1. W₃TaN₄ (space group P-6m2, hexagonal): HSE density of states within about 0.2 eV of the Fermi level 0.371 states/eV per atom
2. Pd13Ni2 (space group P-1): MACE-MPA-0 (machine-learned potential) lowest optical phonon at the zone centre (negative if imaginary) 68.31 cm⁻¹
3. (11-20) VB₃ surface (space group R-3m, rhombohedral), film thickness 5.8 Å: GGA-PBEsol surface energy 3.53 J/m²
4. ScMnAlS4 (space group Imma), neutral Sc vacancy, 28-atom cell: GGA-PBEsol density of states within about 0.4 eV of the Fermi level 0.306 states/eV per atom, net spin moment of the cell 0.008 μB, largest spin moment on one atom 3.660 μB
5. Zr3Co3ZnHg2 (space group Amm2): GGA-PBEsol bulk modulus 146 GPa
6. RuLa₂Si (space group R3m, rhombohedral), neutral missing Ru atom, 28-atom simulation cell: r²SCAN mean outward shift of the defect site's first shell of neighbours 0.065 Å, largest shift of a host atom 0.201 Å
7. (010) Al₂In₃N₃P₂ surface (space group Cm, monoclinic), film thickness 5.4 Å: HSE calculated band gap 1.41 eV
8. WIrO₅ (space group Amm2, orthorhombic), Cl dopant on an O site (next to 2 Ir and 1 W), site fraction 1/20: GGA-PBEsol substitution energy 2.26 eV
9. (111) In₂Sc₆N surface (space group Fm-3m, cubic), film thickness 20.6 Å: HSE calculated band gap 0.00 eV
10. HgCd₆Te₇ (space group R3m, rhombohedral), neutral missing Cd atom (site 6 of 6), 42-atom cell, μi = μi(pure element): rMS-RPBEl (remark: doubtful: it includes the strain energy of another functional's geometry) defect formation energy 2.41 eV
11. (100) MnInF₃ surface (space group Ama2, orthorhombic), film thickness 4.1 Å: HSE (remark: not the ground state) calculated band gap 4.12 eV
12. Zn₃Au₂Ni, (101)-cut slab, thickness t ≈ 9 Å (ordered-cell indices), Ag substitution at the outermost Au sites: r²SCAN density of states within about 0.2 eV of the Fermi level 0.313 states/eV per atom
13. Ir₃CoTi₂ (space group R-3m, rhombohedral): r2SCAN-L (remark: doubtful: it includes the strain energy of another functional's geometry) energy of mixing from TiCo2 and TiIr2 in the Fd-3m structure -70.31 meV/atom
14. CoI₃ (space group C2/m, monoclinic), nanosheet, 3L: rVV10 cleavage energy 0.35 J/m²
15. (001) Al₂CoHf surface (space group Cmcm, orthorhombic), film thickness 6.6 Å: LDA density of states within about 0.2 eV of the Fermi level 0.782 states/eV per atom
16. TeSe2 (space group C2), sheet, 3 layers: HISS calculated smallest direct gap 2.308 eV, hole mass (harmonic mean over directions) 0.487 m_e
17. Al₄MgSr (space group P6/mmm, hexagonal): r²SCAN density 2.717 g/cm³, mean distance to the nearest neighbour 2.857 Å, lattice constant a 4.613 Å, lattice constant c 7.289 Å, mean distance from Al to its 7 nearest neighbours 2.847 Å
18. MoW₄C₅ (space group P-6m2, hexagonal), O dopant on a C site (site 1 of 3), O doping level: 20%: LDA density of states within about 0.4 eV of the Fermi level 0.186 states/eV per atom
19. W₂NbTa (space group F-43m, cubic), Zr dopant on a Ta site, Zr doping level: 12.5%: HISS density of states within about 0.4 eV of the Fermi level 0.634 states/eV per atom
20. FeTaZr₂ (space group P4mm, tetragonal): GGA-PBEsol net moment 0.16 μB per atom
21. Ag6Al5 (space group Cm), neutral Al vacancy (next to 8 Ag and 4 Al), 33-atom cell, Al-rich: HSE (remark: doubtful: it includes the strain energy of another functional's geometry) defect formation energy 0.54 eV
22. AlCoY₂ (space group P4/mmm, tetragonal), Sn dopant on an Al site, site fraction 1/8: GGA-PBEsol substitution energy -0.69 eV
23. (110) NiPt₄Co surface (space group P4/mmm, tetragonal), film thickness 5.7 Å: PBEsol+DMFT largest lasting moment of a d shell in the paramagnet 1.737 μB, largest instantaneous moment of a d shell 1.969 μB
24. Zn₅Cd₃S₅Se₃ (space group Cm, monoclinic), neutral Cu interstitial defect, 32-atom cell, μi = μi(pure element): MS-PBEl (remark: doubtful: it includes the strain energy of another functional's geometry) defect formation energy 2.66 eV